HSE06 predicts that the P_As defect (site 1 of 3) in rhombohedral Al5As3Sb2 (R3m) (1 in 21) has a substitution energy of -0.05 eV. BLYP predicts that Ga substituting for Co in L12 TaCo3 (Pm-3m) (1 in 24) (remark: doubtful: it includes the strain energy of another functional's geometry) has a substitution energy of 0.15 eV. r2SCAN+rVV10 gives the N_O defect (site 4 of 5) in triclinic LiHFeAsO5 (P-1) (1 in 20) (remark: not the ground state; doubtful: it includes the strain energy of another functional's geometry) a substitution energy of 4.35 eV. PBEsol gives the Ag_Mg defect in tetragonal MnMgP (P4/nmm) (1 in 8) a substitution energy of 0.75 eV. BLYP gives the Ga_Co defect in trigonal AlCo2Si2 (P-3m1) (1 in 12) (remark: doubtful: it includes the strain energy of another functional's geometry) a substitution energy of 2.58 eV. r²SCAN predicts that Zn substituting for Si in β-ZrSi (Cmcm) (1 in 12) has a substitution energy of 0.77 eV. PET-MAD-S 1.6 (machine-learned potential) gives the Al_Nb defect in anti-NiAs-type NbN (1 in 18) a substitution energy of 1.31 eV. r²SCAN gives the Lu_Y defect (3-fold site) in hexagonal InY3N2 (P63/mmc) (1 in 18) a substitution energy of -0.11 eV. r2SCAN+D3(BJ)-ATM gives the Mg_Ga defect (site 2 of 2) in monoclinic Ga2In3Sc3N8 (P2/m) (1 in 4) a substitution energy of -0.82 eV. r²SCAN predicts that the Bi_Te defect in monoclinic Ge4S2SeTe (Cc) (1 in 4) (remark: doubtful: it includes the strain energy of another functional's geometry) has a substitution energy of 1.21 eV. vdW-DF2 predicts that the Bi_Pd defect in L12 Cu3Pd (1 in 8) (remark: doubtful: it includes the strain energy of another functional's geometry) has a substitution energy of 1.95 eV. vdW-DF3-opt1 predicts that the S_Se defect (next to 3 Mg and 3 Pb) in monoclinic PbMgSe2 (C2/m) (1 in 16) (remark: doubtful: it includes the strain energy of another functional's geometry) has a substitution energy of -0.37 eV. PET-OMat-S (machine-learned potential) gives Al substituting for W (next to 3 S and 3 Te) in Ta2W2S7Te (P3m1) (1 in 8) (remark: doubtful: it includes the strain energy of another functional's geometry) a substitution energy of 1.63 eV. r2SCAN+SOC gives Zr substituting for Th in Th2Al2C3 (Pnnm) (1 in 8) a substitution energy of 0.48 eV. TM gives the Zr_Hf defect in cubic Mn4VHf (F-43m) (1 in 4) (remark: doubtful: it includes the strain energy of another functional's geometry) a substitution energy of 0.31 eV. MS-PBEl predicts that a vanadium dopant on a Ta site in tetragonal Mo2TaTi (P4/mmm) (1 in 8) (remark: doubtful: it includes the strain energy of another functional's geometry) has a substitution energy of 0.22 eV. SevenNet-l3i5 (machine-learned potential) gives N substituting for O (site 6 of 7) in PbZr3O7 (P21/m) (1 in 28) a substitution energy of 4.41 eV. r²SCAN predicts that Pd substituting for Cu in TlCuS (P4/nmm) (1 in 8) (remark: doubtful: it includes the strain energy of another functional's geometry) has a substitution energy of 0.22 eV. HSE06 gives the Pb_Bi defect in triclinic Bi2La6AsTe3 (P-1) (1 in 6) a substitution energy of 0.84 eV. PET-OMat-S (machine-learned potential) predicts that As substituting for Se (site 3 of 3) in NbMoSe3Te (P-3m1) (1 in 18) (remark: doubtful: it includes the strain energy of another functional's geometry) has a substitution energy of 1.15 eV. vdW-DF2 predicts that the In_Sn defect (site 5 of 5) in trigonal Sn5S9Se (P3m1) (1 in 15) (remark: doubtful: it includes the strain energy of another functional's geometry) has a substitution energy of 0.51 eV. PBEsol predicts that Se substituting for I in Ba2AgO6I (R-3) (1 in 4) has a substitution energy of 0.23 eV. N12 gives the Ir_In defect in CuAu-ordered InCuS2 (P-4m2) (1 in 8) (remark: doubtful: it includes the strain energy of another functional's geometry) a substitution energy of 2.83 eV. rMS-RPBEl predicts that V substituting for Mo in Mo2GaC MAX phase (P63/mmc) (1 in 16) (remark: doubtful: it includes the strain energy of another functional's geometry) has a substitution energy of -0.94 eV.